DFT results

a 3-atom Sb cluster on bare GaN(10-10) (lowest form found, unreacted with the surface) was studied in rev-vdW-DF2 (remark: the same calculation in r2SCAN+rVV10 missed its lab check), where its binding energy per atom against isolated adatoms (positive if bound) equals 0.68 eV, its energy to detach one atom as an isolated adatom equals 0.48 eV and its binding energy per atom against free atoms (positive if bound) equals 3.13 eV.
the gas-phase dissociative ionization e⁻ + InMePh → InMe + Ph⁺ + 2 e⁻ was studied in B2GP-PLYP-D3(BJ)//ωB97X-D3(BJ) (remark: not checked against measurements), where its thermochemical threshold energy at 0 K equals 9.74 eV.
Within ωB97X-D3(BJ), the gas-phase abstraction SiH(N(CH3)2)3 + OH → Si(N(CH3)2)3 + H2O is found to have a reaction entropy at 298 K and 1 bar of 34.6 J/(mol K) and a zero-point contribution to the reaction enthalpy of 8.0 kJ/mol.
Within binary-encounter-Bethe (BEB) theory on Hartree-Fock orbitals with an ωB97M-V threshold, gaseous PH2I (name: iodophosphine) (remark: not checked against measurements) is found to have a peak total electron-impact ionization cross section of 9.76 Å² and an electron energy at the peak of the ionization cross section of 56 eV.
Within transition-state theory on r²SCAN+rVV10, the etch step CF4(g) → CF3 (on 1 Hf and 1 O) + F (on 2 Hf) (CF4 breaking its C-F bond) on clean m-HfO2(001) (surface area of 1.06 nm² per cell) (remark: not checked against measurements; the surface is metastable, as it has a lower form) is found to have a log10 of the rate of crossing the barrier in s⁻¹ (from the gas at 1 Torr, per free site, 25 °C) of -17.3, a log10 of the rate of crossing the barrier in s⁻¹ (from the gas at 1 Torr, per free site, 250 °C) of -9.0, a log10 of the rate of crossing the barrier in s⁻¹ (from the gas at 1 Torr, per free site, 600 °C) of -4.4, a log10 of the rate constant of crossing the barrier in s⁻¹ (from the adsorbed state, 25 °C) of -12.7, a log10 of the rate constant of crossing the barrier in s⁻¹ (from the adsorbed state, 250 °C) of -2.0 and a log10 of the rate constant of crossing the barrier in s⁻¹ (from the adsorbed state, 600 °C) of 3.6.
Within r²SCAN molecular dynamics, one impact of a neutral 25 eV H atom on p(2×2) asymmetric-dimer model of clean Si(100) (arriving at 90° to the surface plane, directed at a point 0.1 Å from the highest silicon atom, line of approach 0.10 Å from top Si and 1.82 Å from Si 1.4 Å down from the top, target at 0 K, depths beneath the host's outermost atom, negative toward the vacuum) (remark: the pseudopotentials make the closest collision's repulsion too low; one trajectory, not a mean) is found to have a kinetic energy of the projectile (at 0.1 fs) of 25.13 eV, a kinetic energy of the projectile (at 1 fs) of 25.57 eV, a kinetic energy of the projectile (at 1.9 fs) of 27.28 eV, a kinetic energy of the projectile (at 2.8 fs) of 26.45 eV, a kinetic energy of the projectile (at 3.9 fs) of 0.74 eV and a kinetic energy of the projectile (at 4.4 fs) of 9.81 eV.
Au on N's site in Ti2N (space group P42/mnm) (rich limits set by the pure elements or spontaneous vacancies, ignoring other compounds) was studied in optB86b-vdW on r²SCAN geometries (remark: not checked against measurements), where its solution energy (Ti-rich, Au from bulk Au) equals 3.71 eV and its solution energy (N-rich, Au from bulk Au) equals 8.06 eV.
Within r²SCAN, an O atom (bonded to 1 In and 2 Ga; 3.19 Å from the defect) at an O vacancy holding one H (charge -1; as H on metal; the missing O was bonded to 1 Ga and 2 Zn; nearest metals Ga at 1.8 Å, Zn at 2.0 Å, Zn at 2.7 Å, Ga at 3.0 Å and Ga at 3.3 Å) in a-InGaZnO4 obtained at a quenching rate of 3 K ps⁻¹ (remark: not checked against measurements; a learned potential made the glass; metals trap two of the electrons, and in HSE06 such forms are almost never as stable as charge +1; includes a lasting rearrangement of the glass; without the cell's charged background, about 0.2 eV higher per unit of positive charge; with the core hole its sign may differ) is found to have an initial-state O 1s binding-energy shift (relative to its element's mean in the defect-free film) of 0.06 eV and an initial-state O 1s binding-energy shift (relative to the same atom without the defect) of -0.22 eV.